First-principles data

Formula; Functional; Energy relative to the starting structure [eV]
Si: silicon with 2 B and 1 N added, and 2 Si removed, in charge state −1, structure 5f5975; PBEsol; -2.07